[PBEsol on HSE06 geometries] monoclinic hafnium oxide, Sn_Hf–Ca_Hf pair, charge -1, spin 1/2, about C1 symmetry, nucleus: O with 3 Hf at 2.05 to 2.13 Å, 4.93 Å from the atom with the most spin (remark: this charge is never the stable one): isotropic hyperfine parameter a for ¹⁷O = -2.03 MHz, ¹⁷O dipolar hyperfine coupling T (A∥ = a_iso + 2T) = -4.33 MHz, ∫(ρ↑ − ρ↓) dV over the atom's Voronoi cell = 0.026 electrons